| Compound | Space group | Case | Method | Remark | Result |
|---|---|---|---|---|---|
| Sr6Pd5O15 | C2, #5 | hydrogen at an interstitial site, in equilibrium with the phases into which the crystal would decompose | r2SCAN with HSE06 band edges | - | formation energy for EF in the middle of the band gap 0.50 eV |
| Ca2BiVO6 | Cmc21, #36 | vanadium-site silicon | r2SCAN with HSE06 band edges | further charges may be stable | luminescence band width at 300 K for capture of an electron by the defect with charge 0 0.73 eV |
| Ba3SrZn2W2O12 | R3m | O vacancy, site 9b at 0.17 0.83 0.08 | r2SCAN with HSE06 band edges | further charges may be stable | (+2/0) defect level above the top of the valence band 3.60 eV; (+2/0) defect level below the bottom of the conduction band 0.88 eV |
| rhombohedral perovskite BiAlO3 | - | oxygen-site nitrogen | r2SCAN with HSE06 band edges | - | acceptor ionization energy (0/−1) 1.61 eV; (0/−1) defect level below the bottom of the conduction band 2.53 eV |
| ordered Sn0.125Ge0.875 | P-43m, #215 | dilute limit of As doping | r2SCAN | it replaces Sn | solution enthalpy at the solid solubility limit 0.42 eV; volume change -3.4 Å³ per solute atom |
| GeVTe6 | C2/m, #12 | (201) surface, terminated by a half layer of Te, with Te, Te, a half layer of Te and V beneath, from the bulk band edges | r2SCAN+rVV10 | - | ionization potential 4.74 eV |
| Sc3Se4 | C2/m | (201) surface, ending in Se over Sc | r2SCAN | - | γ_surf 0.50 J/m2 |
| lithium gallosilicate bromide sodalite (Li4Ga3Si3O12Br) | - | (211) surface, terminated by O (out of LiO), with a half layer of Li and O beneath, from the bulk band edges | r2SCAN | - | ionization potential 8.00 eV |
| La2CrN4 | Pnma, #62 | (100) surface, La-terminated, with 2 N, N, Cr and LaN beneath, from the bulk band edges | HSE06 | - | ionization potential 4.60 eV |
| ZnSiAsP | Cc | (010) surface, ending in SiP over ZnAs, from the bulk band edges | HSE06 | - | electron affinity (EA) 3.81 eV |
| hcp Ru | P63/mmc, #194 | dilute limit of Ti doping | r2SCAN | it replaces Ru | dissolution energy from the elemental solute -1.04 eV; solution enthalpy at the solid solubility limit 0.63 eV; volume change 1.8 Å³ per solute atom; strongest solute–vacancy binding energy among neighboring sites 0.14 eV |
| C10H14Cu2I2N4Se2 | P21/c, #14 | hydrogen vacancy, site 4e at 0.42 0.17 0.08, in equilibrium with the phases into which the crystal would decompose | r2SCAN+rVV10 with HSE06 band edges | further charges may be stable | defect formation energy at the valence band maximum (q = 0) 1.50 eV; defect formation energy at the valence band maximum (q = -1) 3.52 eV |
| RhIr3 | I4/mmm, #139 | (001) surface, terminated by 2 Ir, with RhIr beneath | r2SCAN | - | vacuum work function 5.63 eV |
| SmIrSb | Pnma, #62 | (001) surface, Sm-terminated, with IrSb beneath | r2SCAN | - | direction-averaged surface stress (tensile positive) 1.5 N/m |
| Hf0.381Pt0.619Se2 | P-3m1, #164 | random solid solution | r2SCAN+rVV10 | - | enthalpy of mixing 52.9 meV/atom; mixing enthalpy interaction parameter 0.672 eV per shared site; total spin moment per atom 0.00 Bohr magnetons per atom; crystallographic density Dx 8.18 g/cm^3; departure of the cell volume from Vegard's law (positive if larger) 3.4 % |
| AgZnVO4 | I-4, #82 | zinc-site cobalt | HSE06 | - | (+1/0) defect level above the top of the valence band 0.74 eV; donor ionization energy (+1/0) 3.03 eV; acceptor ionization energy (0/−1) 3.74 eV; (0/−1) defect level below the bottom of the conduction band 0.03 eV |